Calculated properties

| Crystal | System | Method | Remark | Stable charge across the gap of orthorhombic Hf0.5Zr0.5O2 [e] |
|---|---|---|---|---|
| O-vacancy–2F complex near the interface of an orthorhombic Hf0.5Zr0.5O2(100) layer on amorphous SiO2 | d_int = 5.7 Å (in a-SiO2, from interface #1) | hybrid DFT (HSE06) | one site in one model; shallow levels aren't counted | 0.00 |